First-principles data

Calculations on Ca4AsS2Cl (I4/mmm) with mTASK yield a directionally averaged hole effective mass (harmonic mean) of 0.668 m_e.

Calculations on Bi2ScO4F (C2/m) with r2SCAN (remark: doubtful) yield a directionally averaged hole effective mass (harmonic mean) of 0.984 m_e.

With r2SCAN, we obtain for LuScCu2O2S2 (P4mm) a directionally averaged hole effective mass (harmonic mean) of 0.845 m_e.

With r2SCAN, we obtain for ordered Mg0.4Zn0.6Se (R3m) a directionally averaged hole effective mass (harmonic mean) of 0.411 m_e.